Computed values

AlB₃As₄ (R3m, #160) by r2SCAN -> mean atomic volume 15.9 Å³/atom
MnCo3Pd2Ni2 (P-4m2) by LDA -> mean atomic volume 11.4 Å³/atom
Mo2Co3 (P3m1), at 12 GPa by MACE-MPA-0 (machine-learned potential) -> mean atomic volume 12.3 Å³/atom
K₂TlScCl₆ (P4/mmm, #123) by rev-vdW-DF2 -> mean atomic volume 32.6 Å³/atom
Ce₂Ir₃PdSi₄ (P4̄m2, #115), at 7.5 GPa by PBEsol -> mean atomic volume 16.2 Å³/atom
C₁₄H₁₈Ag₂Cl₄N₂ (C2/m, #12), -1.5% biaxial strain in the (001) plane by HSE06+D3 -> mean atomic volume 11.3 Å³/atom
In₅GaAs₃Sb₃ (Pmm2, #25), +1.5% biaxial strain in the (100) plane by PBEsol -> mean atomic volume 31.0 Å³/atom
FeCoAl2 (I4/mmm) by EAM (force field) -> mean atomic volume 13.2 Å³/atom